First-principles data

* BNiSb2 (I4/mmm, tetragonal): r²SCAN+rVV10 formation enthalpy 0.1 eV atom⁻¹
* Sn4As2Se (P4/nmm): r²SCAN+rVV10 formation enthalpy -0.1 eV atom⁻¹
* cobalt oxyfluoride (CoOF) (Pmn21, orthorhombic): r2SCAN formation enthalpy -1.7 eV atom⁻¹
* Ca2TaTe4 (P-1, triclinic): r2SCAN formation enthalpy -1.2 eV atom⁻¹
* AgAuO2Pt (P2/m, monoclinic): r2SCAN formation enthalpy -0.4 eV atom⁻¹
* CrTc2W (Fm-3m, cubic): r2SCAN formation enthalpy 0.0 eV atom⁻¹
* Li2O5V3 (P42/m, tetragonal): r²SCAN+U formation enthalpy -2.4 eV atom⁻¹
* TiSbCO5 (Cmce): r²SCAN+U+rVV10 formation enthalpy -2.0 eV atom⁻¹
* YRh(BO3)2 (C2/c): r2SCAN formation enthalpy -2.5 eV atom⁻¹
* MoReAlSi3 (P42/mnm): r2SCAN formation enthalpy -0.4 eV atom⁻¹
* MnRu3Si4 (R3): r2SCAN formation enthalpy -0.6 eV atom⁻¹
* AuNNiO5 (C2, monoclinic): r²SCAN+rVV10 formation enthalpy -0.5 eV atom⁻¹
* Ge2SiSn (C2/c, monoclinic): r2SCAN formation enthalpy 0.1 eV atom⁻¹
* Co2KTe2 (Cmmm, orthorhombic): r2SCAN formation enthalpy -0.4 eV atom⁻¹
* AgAuCuNaS2 (Cc, monoclinic): r2SCAN formation enthalpy -0.5 eV atom⁻¹
* Sr2Sc2Te5 (Immm): r2SCAN formation enthalpy -1.7 eV atom⁻¹